Simulation summary

With r2SCAN with HSE06 band edges, we obtain for an In-on-Cu antisite defect in 2H delafossite CuInO2 (remark: further charges may be stable) a (+/2+) CTL above the VBM of 0.56 eV, a (+/2+) CTL below the CBM of 1.12 eV, a (0/+) CTL above the VBM of 1.19 eV and a (0/+) CTL below the CBM of 0.49 eV. Calculations on P on N's site in Sr2CrN3 [P-1] (site 2i at 0.13 0.35 0.74) with r2SCAN with HSE06 band edges yield a (-/0) CTL above the VBM of 1.49 eV and a (-/0) CTL below the CBM of 0.46 eV. Calculations on a Ga-on-N antisite defect in Ca3Ga2N4 [C2/c] (Wyckoff site 8f, x = 0.12, y = 0.33, z = 0.02) with DD-RSH-CAM (remark: further charges may be stable) yield a (2-/-) CTL above the VBM of 3.00 eV and a (2-/-) CTL below the CBM of 0.54 eV. With r2SCAN with HSE06 band edges, we obtain for Ti on Ta's site in LiTa3O8 [C2/c] (site 8f at 0.24 0.09 0.75) a (2-/-) CTL above the VBM of 4.72 eV and a (2-/-) CTL below the CBM of 0.22 eV. Calculations on a Cl-for-S substitution in KDyS2 [R-3m] with r2SCAN+rVV10 with HSE06 band edges (remark: 4f levels left out) yield a (0/+) CTL above the VBM of 3.15 eV and a (0/+) CTL below the CBM of 0.06 eV. Calculations on a Ge-on-Mg antisite defect in MgGeO3 [Pbca] (on the 8c site with fractional coordinates (0.15, 0.12, 0.16)) with DD-RSH-CAM (remark: further charges may be stable) yield a (0/2+) CTL above the VBM of 5.07 eV and a (0/2+) CTL below the CBM of 2.07 eV. Calculations on N on S's site in Cd4BeS5 [I-4] (site 8g at 0.08 0.82 0.79) with r2SCAN with HSE06 band edges (remark: further charges may be stable) yield a (+/2+) CTL above the VBM of 0.42 eV, a (+/2+) CTL below the CBM of 2.17 eV, a (-/+) CTL above the VBM of 0.68 eV and a (-/+) CTL below the CBM of 1.92 eV. Calculations on Si on Hf's site next to a vacancy of Hf in HfO2 [Pca21] with PBE0 (remark: the host may rearrange around Si_Hf–v_Hf(-2); Si_Hf–v_Hf(-4) may not be converged) yield a (4-/2-) CTL above the VBM of 2.29 eV. Calculations on a Sn-for-Zn substitution in wurtzite ZnO [P63mc] with hybrid DFT (HSE06) (remark: at or just beyond a band edge in HSE06) yield a (0/+) CTL above the VBM of 2.59 eV and a (0/+) CTL below the CBM of -0.06 eV. With DD-RSH-CAM, we obtain for a Se-for-O substitution in β-Ga2O3 (atomic position 4i: 0.16, 0, 0.61) (remark: further charges may be stable) a (2+/4+) CTL above the VBM of 2.27 eV, a (2+/4+) CTL below the CBM of 3.46 eV, a (0/2+) CTL above the VBM of 2.71 eV and a (0/2+) CTL below the CBM of 3.02 eV. Calculations on a Li-for-Mg substitution in ordered Mg0.2Cd0.8Se [I-4] with hybrid DFT (HSE06) (remark: further charges may be stable) yield a (-/+) CTL above the VBM of 0.32 eV and a (-/+) CTL below the CBM of 1.62 eV. With hybrid DFT (HSE06), we obtain for an O self-interstitial in Nd(SO4)(OH) [P21/c] (remark: 4f levels left out) a (+/2+) CTL above the VBM of 0.95 eV, a (+/2+) CTL below the CBM of 6.44 eV, a (0/+) CTL above the VBM of 2.10 eV, a (0/+) CTL below the CBM of 5.28 eV, a (2-/0) CTL above the VBM of 3.51 eV and a (2-/0) CTL below the CBM of 3.88 eV.